formula	symmetry	case	functional	remark	result
NH₂NH adsorbed on Rh(211) already carrying 2.8 CH₂CHCH₂ adsorbates per square nanometre	-	surface cell area 1.07 nm²	rev-vdW-DF2	this method missed its lab check on clean surfaces; the layer rearranges into a higher form than its reference, and a lower one may exist	ΔE_form (ref. NH₃(g) and H₂(g)) 0.83 eV; adsorption energy penalty vs. the clean surface (positive = weaker binding) 0.53 eV
the intermediate in the aqueous oxidation of the Si-Si bond of SiH(OH)2-SiH3 (a cluster model of silicon) by H2O2 with HF	-	3 further explicit waters, etchant at 1 mol/L, its parts already together, multistep oxidation; at this point: adduct	B3LYP-D4/C-PCM	-	internuclear distance of the scissile Si–Si bond to the leaving group 2.370 Å
bilayer of GaSe-type Ga2SeTe (Se-Ga-Ga-Te from the bottom) in AbbA CbbC stacking	-	stacking listed bottom to top, anions in uppercase	optB86b-vdW	not checked against measurements; sensitive to the choice of valence shells	ΔE w.r.t. AbbA BaaB stacking -4.94 meV per unit cell; interlayer gap Δz between the interfacial atomic planes 3.261 Å
polar Pca2₁ phase of ZrO₂ with 12.5 cat.% Sc and compensating vacancies on 3.12% of O sites	-	biaxially strained (0%) (001) film, one Zr₂₈Sc₄O₆₂ special quasi-random supercell, monodomain state, direction 1 the long axis and direction 3 the polar axis, with P measured from fluorite	DFT (r2SCAN)	not checked against measurements	piezoelectric tensor component e31 -0.08 C/m²; piezoelectric tensor component e32 -1.54 C/m²; piezoelectric tensor component e15 -0.01 C/m²; piezoelectric tensor component e24 0.76 C/m²
niobium diboride	#191	silicon-on-niobium substitution (SiNb)	PBEsol on r2SCAN geometries	not checked against measurements	solution energy of Si relative to bulk Si and bulk Nb 4.67 eV
ScAl	#221	cobalt-on-scandium substitution (CoSc), rich limits from the elemental reference phases or the onset of spontaneous vacancy formation, neglecting secondary compound phases	DFT (r2SCAN)	not checked against measurements; may not be converged with the cell's size	solution energy of Co under Sc-rich conditions, relative to bulk Co 0.98 eV; solution energy of Co under Al-rich conditions, relative to bulk Co -0.01 eV
Al–P bond oxidation in Al(OH)₂(H₂O)-PH₂ (AlP cluster model) by aqueous Br₂	-	with 3 extra water molecules treated explicitly, 1 mol L⁻¹ etchant, oxidation via a multistep mechanism	ωB97M-V/C-PCM//B3LYP-D4	this method missed its lab check; includes the metal's uptake of water; the metal may hold too few waters	G_rel of the reactant complex (RC) at 25 °C, with the infinitely separated reactants set to zero -5.4 kJ/mol; Gibbs energy of the intermediate relative to the separated reactants (with the bond whole and no new group other than water on the metal after the oxidant has split, 25 °C) -206.9 kJ/mol; Gibbs free energy of the product complex relative to the separated reactants at 25 °C -367.7 kJ/mol
bare Si₀.₅Ge₀.₅(100) slab with surface dimers buckled in a p(2 × 2) pattern	-	F atom (bonded to C; one of 6 alike) of intact adsorbed hexafluoroacetylacetone (enol), at a coverage of 0.82/nm²	HSE06 ΔSCF on r2SCAN+rVV10 geometries	not checked against measurements; one random arrangement of the alloy	core-level F 1s binding-energy shift relative to F bonded to C in gaseous Hhfac, a mean over 6 such atoms -1.60 eV
lanthanum- and scandium-doped Pca2_1 ZrO₂ with the two dopants on 3.12% and 3.12% of the cation sites respectively and 1.56% of the O sites vacant for charge compensation	-	mechanically free, single Zr₃₀LaScO₆₃ SQS, monodomain, long axis as 1, polarization as 3, sign of P taken from the fluorite reference	DFT (r2SCAN)	not checked against measurements	C44 82 GPa; C55 76 GPa; C66 108 GPa
Co_i in amorphous Ta₃N₅	-	total charge +3, E_F halfway between the band edges, sample mean over cells with the metal at each cell's lowest-energy site	PBEsol on r2SCAN geometries	not checked against measurements; a learned potential made the glass; the glass settled further in some cells	solution energy relative to bulk Co -1.04 eV; solution energy with a gas-phase Co atom as reference -6.86 eV
Ga₂O₃ in non-crystalline form	-	reaction Ga-O + H2S → Ga-SH + H-O of one molecule with one Ga-O bond, attack on the Ga of one GaO4 unit, at a 1.79 Å bond selected for a low-lying TS and product, leaving O shared by 2 Ga at an angle of 103°	r2SCAN+rVV10	a learned potential made the glass; other bonds change too; the molecule falls apart with next to no barrier; the attacked bond doesn't fully break	ΔZPE of reaction (vs. free molecule + bare glass) 0.15 eV
moly disilicide	#139	(001) cleavage through a layer of substitutional Zr on Mo sites, C11b structure, Zr sheet of 2.44 nm⁻² or 1 per 4 primitive surface cells, uncharged cell, fracture plane between atomic layers spaced 1.33 Å, Si outermost on each face	DFT (r2SCAN)	-	unrelaxed separation energy at an opening displacement of 2.2 Å 4.375 J/m²; unrelaxed cleavage energy at full separation 4.732 J/m²
non-crystalline In–Ga–Zn oxide with [In]:[Ga]:[Zn] = 3:2:1	-	O atom (bonded to 2 In and 2 Ga; 3.96 Å from the defect) at an O vacancy holding one H (charge +1; as H on metal; the missing O was bonded to 2 In and 1 Ga; nearest metals In at 1.9 Å, In at 2.1 Å, Ga at 2.7 Å, Ga at 3.1 Å and Ga at 3.4 Å)	HSE06 on r2SCAN geometries	such values missed their lab check; a learned potential made the glass	¹⁷O quadrupolar coupling constant C_Q -2.24 MHz
Cl on O's site in amorphous In-Ga-Zn oxide (In:Ga:Zn = 5:1:3)	-	at an O site originally bonded to Zn at 1.99 Å, In at 2.05 Å, In at 2.09 Å, Fermi level at the conduction band minimum, against ½Cl2 and ½O2	DFT (r2SCAN)	a learned potential made the glass; not checked against measurements; one site in one model; includes a lasting rearrangement of the glass	formation energy in charge state +1 0.47 eV
magnesium monoxide	-	Snᵢ migration, path: the lowest for long-range travel, charge +4	hybrid DFT (HSE06)	not checked against measurements	lowest eigenvalue of the saddle-point elastic dipole tensor relative to the orientation-averaged ground state (positive for lattice expansion) -13.3 eV; middle principal value of the elastic dipole difference between the transition state and the orientational average of the ground state, positive for expansion 17.0 eV; largest principal value of the saddle-point elastic dipole tensor relative to the orientationally averaged ground-state dipole tensor (positive for lattice expansion) 25.8 eV
wurtzite beryllium monoxide	-	diffusion of oxygen-site fluorine via oxygen vacancies, path: the lowest for long-range travel within one plane, charge +1	hybrid DFT (HSE06)	a rival form or path lies close; not checked against measurements	lowest eigenvalue of the saddle-point elastic dipole tensor relative to the orientation-averaged ground state (positive for lattice expansion) 2.7 eV; middle principal value of the elastic dipole difference between the transition state and the orientational average of the ground state, positive for expansion 3.4 eV; largest principal value of the saddle-point elastic dipole tensor relative to the orientationally averaged ground-state dipole tensor (positive for lattice expansion) 12.0 eV
clean Ta(110) surface	-	Si atom (in F3Si; bonded to 3 F, and to Ta of the surface) of reacted SiF4 (split into F3Si (on Ta) and F (on Ta)), at a coverage of 0.81/nm²	r2SCAN on r2SCAN+rVV10 geometries	other products may be lower	Si Bader charge (ground state) 1.68 e; net Bader charge of the core-ionized silicon atom, core-hole charge included 1.51 e; change in adsorbate Bader electron population from the ground state to the core-hole state (overestimates electron transfer) 0.96
am-In₂O₃	-	O atom (neighbours In at 2.07 Å (which has 5 O), In at 2.15 Å (5 O), In at 2.21 Å (6 O), In at 2.30 Å (6 O)), pristine, quenched model 5, 1 eV broadening, energies calibrated against the measured ZnO peak	LAK with a full core hole on r2SCAN geometries	not checked against measurements; a learned potential made the glass	cross section at the 1st of 3 maxima in the O K-edge NEXAFS spectrum 0.92 Mb; σ_abs at O K-edge peak 2 of 3 0.59 Mb; O K-edge NEXAFS cross section at the 3rd of 3 maxima 0.63 Mb
amorphous GaZnO_x (Ga/Zn = 1/1)	-	O atom (bonded to 2 Ga and 1 Zn; 3.21 Å from the defect) at an O vacancy with one H 3.9 Å away (charge -1; as H on metal; the missing O was bonded to 3 Ga; the metals nearest to the vacant site are Ga at 1.3 Å, Ga at 1.5 Å, Zn at 1.8 Å, Zn at 3.2 Å and Zn at 3.3 Å)	DFT (r2SCAN)	such values missed their lab check; a learned potential made the glass; metals trap two of the electrons	¹⁷O quadrupolar coupling constant C_Q 5.77 MHz; EFG asymmetry parameter η 0.52
boron-doped diamond (Fd-3m, 3.12% of C sites substituted, 5.5×10²¹ cm⁻³)	-	neutral dopants in a periodic supercell, undoped r2SCAN lattice parameters, without SOC	LAK on r2SCAN geometries	not checked against measurements	rigid-band E_V − E_F of the undoped host at the same hole density 0.835 eV; density of states at E_F with the host bands unperturbed and E_F shifted to give the same hole concentration 1.1e+22 per eV per cm³
amorphous InGaO_x (In/Ga = 2/1)	-	Ga atom (bonded to 5 O; 3.91 Å from the defect) at an O vacancy (charge 0; the missing O was bonded to 2 In and 1 Ga; nearest metals Ga at 1.5 Å, In at 1.9 Å, In at 2.4 Å, In at 3.2 Å and Ga at 3.3 Å)	HSE06 on r2SCAN geometries	such values missed their lab check; a learned potential made the glass	⁷¹Ga quadrupole coupling C_Q (eQV_zz/h) 9.8 MHz
amorphous Al2O3 on amorphous SiO2	-	Si atom (bonded to 4 O at 1.60 to 1.62 Å; 3.4 Å from the defect's centre; 4.1 Å into the amorphous SiO2 from the interface) at interstitial H (charge +1; 3.3 Å into the amorphous SiO2 from the interface) in a stack	r2SCAN ΔSCF on HSE06 geometries	atoms' shifts narrowly missed their lab check; one small model of the interface; the frozen core made Si's shifts 12% too large in test molecules	Si 2p core-level shift (CLS) referenced to the same atom in the defect-free cell 0.90 eV
a free-standing (011) film of 8 cation layers cut from polar orthorhombic (Pca21) HfO2	-	polar axis c, with 1 × (O replaced by 2 F) on each face per 37 Å² cell	r2SCAN+rVV10	not checked against measurements; the bare film is only metastable; it may have no barrier to the lower form; only metastable	ionisation energy change ΔIE from the bare film (bulk band-edge reference, two-face average) 1.85 eV
gaseous ZrCl3(NiPr2)	-	name: trichloro(diisopropylamido)zirconium	ωB97M-V without VV10//ωB97X-D3(BJ)	not checked against measurements	isotropic static electronic polarizability 24.3 Å³
Sb_4 on H-terminated Si(100)-(2×1), one H per dimer atom	-	lowest-energy geometry found, no chemical reaction with the support	rev-vdW-DF2	the same calculation in r2SCAN+rVV10 missed its lab check; a much lower form may have been missed; rests on an intact structure that is metastable against reacting with the surface; the flat form isn't level	average adatom–adatom binding energy per atom of the cluster, isolated-adatom reference (positive = attractive) 2.04 eV; energy to remove one atom from the cluster as an isolated adatom 3.49 eV; dissociation energy into adsorbed 2-atom and 2-atom clusters 2.91 eV
amorphous GaZnO_x (Ga/Zn = 2/1)	-	Ga atom (bonded to 4 O at 1.83 to 1.86 Å), defect-free, melt-quenched sample 6	r2SCAN with semicore states	such values missed their lab check; a learned potential made the glass	⁷¹Ga quadrupole coupling C_Q (eQV_zz/h) 19.3 MHz
stepped Nb(110) surface with a single Ir adatom at a close-packed step	-	-	DFT (PBEsol)	the adatom is metastable, as it's lower once it enters or rearranges the surface	nearest-neighbor Nb distance at the step foot 2.42 Å; AIM atomic charge at the step's foot -1.22 e; Hirshfeld local magnetic moment magnitude at the bottom of the step 0.00 μB
OH-terminated α-cristobalite SiO₂(101) bearing 4.9 single Si–OH groups per square nanometer	-	C atom (in C9H17N2O3Zr; bonded to H, O and 2 C; one of 2 alike) of the adsorbed product of the step O-Zr(C5H5)(NMe2)2* + O3 → O-Zr(NMe2)2(C5H5O3)* (earlier: ZrCp(NMe2)3 binds at O-H and loses NMe2 as HNMe2), at a coverage of 0.61/nm²	r2SCAN on r2SCAN+rVV10 geometries	the product may have lower forms	C Bader charge (ground state) 0.35 e; net Bader charge of the core-ionized carbon atom, core-hole charge included -0.65 e; change in adsorbate Bader electron population from the ground state to the core-hole state (overestimates electron transfer) 0.08; difference between the highest and lowest initial-state C 1s shifts of like atoms 0.17 eV
reaction Co(cyclo[C(CHCH3)CHCHCHCH])* → Co* + cyclo[C(CHCH3)CHCHCHCH]* on Co/Si-terminated CoSi2(110)	-	-	harmonic transition-state theory on optB88-vdW//rev-vdW-DF2	the same calculation in rev-vdW-DF2 missed its lab check on barriers; the surface itself rearranges	200 °C forward rate constant, log10(k/s⁻¹) 7.4; 300 °C forward rate constant, log10(k/s⁻¹) 8.7; 400 °C forward rate constant, log10(k/s⁻¹) 9.6
zinc monoxide	#186	Na replacing Zn at a screw-type threading dislocation with a c-type Burgers vector, [0001] Burgers vector, [0001] line, energetically preferred core among those found, defect–defect distance along the line 10.4 Å	dielectric-dependent r2SCAN hybrid on r2SCAN geometries	the same calculation in r2SCAN missed its lab check in Si	dislocation binding energy of the defect with charge -1, positive if attractive 1.49 eV
palladium	#225	sheared along [-1-12] on (111), cell otherwise free to relax	DFT (r2SCAN)	a lower, probably false magnetic state was set aside; past the first instability in r2SCAN	Pd–Pd distance for the most elongated Pd–Pd neighbor pair under 23.6% shear strain 3.052 Å; Pd–Pd distance for the most elongated Pd–Pd neighbor pair under 24.5% shear strain 3.066 Å; Pd–Pd distance for the most elongated Pd–Pd neighbor pair under 25.4% shear strain 3.080 Å; Pd–Pd distance for the most elongated Pd–Pd neighbor pair under 26.2% shear strain 3.094 Å; Pd–Pd distance for the most elongated Pd–Pd neighbor pair under 28% shear strain 3.123 Å; Pd–Pd distance for the most elongated Pd–Pd neighbor pair under 31.5% shear strain 3.180 Å
indium monophosphide	-	boron-on-phosphorus substitution (BP), neutral defect with 2 unpaired electrons, concentration 1 × 10²⁰ cm⁻³	PBEsol (partly with r2SCAN force constants) + T-matrix and Boltzmann transport	the same calculation in r2SCAN missed its lab check; leaves out scattering by the defect's spin or reorientation; rough, as its electronic state depends on the k-points; sensitive to a small gap between the defect's levels	average inverse relaxation time for phonon-defect scattering at 0.5 THz (force-constant change ΔK only) 0.14 ns⁻¹; average inverse relaxation time for phonon-defect scattering at 1 THz (force-constant change ΔK only) 6.5 ns⁻¹; average inverse relaxation time for phonon-defect scattering at 1.5 THz (force-constant change ΔK only) 61 ns⁻¹; average inverse relaxation time for phonon-defect scattering at 2 THz (force-constant change ΔK only) 72 ns⁻¹; average inverse relaxation time for phonon-defect scattering at 3 THz (force-constant change ΔK only) 6.0 ns⁻¹